Calculated properties

PBE0-D3(BJ) gives the gas-phase reaction GaCl2(Me-amd) → GaCl2 + Me-amd (Me-amd: N,N'-dimethylacetamidinato) a shortest Ga-N bond length to the leaving ligand in the reactant of 1.962 Å, a longest Ga-N(leaving ligand) distance in the reactant geometry of 1.965 Å, a cumulative Wiberg-Mayer bond order of the leaving ligand to the remaining fragment of 1.08, a q<sub>Bader</sub>(LG), reactant (LG = leaving group) of -0.47 e and an electronic bond dissociation energy without fragment relaxation of 434 kJ/mol.